First-principles data

When a Si dangling bond (backed by three Si, a centre of the Pb family) near the interface of SiO₂ on (001) silicon (model 3) (0.9 Å into the Si from interface 1, total charge 0, reaction: Si-H + NH3 → Si-NH2 + H2) is calculated with HISS (remark: one path at one site in one model; not checked against measurements), the initial-state energy EIS referenced to the isolated neutral passivated dangling bond and NH₃(g) is 0.13 eV, the energy at the top of the reaction barrier, taking the isolated uncharged passivated site plus NH₃ in vacuum as zero is 1.58 eV and the energy of the reaction end point, taking the isolated charge-neutral passivated site plus NH₃(g) as zero is 0.35 eV.